1. GeSe2 in P6_3mc, fixed SnSe2 cell: optB88-vdW density of states within about 0.2 eV of the Fermi level 0.391 states/eV per atom
2. InNi2Sn in P4/mmm: HSE06 elastic constant C13 110.7 GPa, elastic constant C33 174.4 GPa, elastic constant C44 43.83 GPa, Poisson's ratio (Hill average) 0.367, longitudinal speed of sound in a polycrystal 4.338 km/s, transverse speed of sound in a polycrystal 1.990 km/s
3. TaRh2 in Cmmm: AM05 (remark: doubtful: it includes the strain energy of another functional's geometry) formation energy -0.59 eV per atom
4. Ni2CoIn3 in Cmmm, fixed Ni2AuIn3 cell: HSE06 calculated band gap 0.00 eV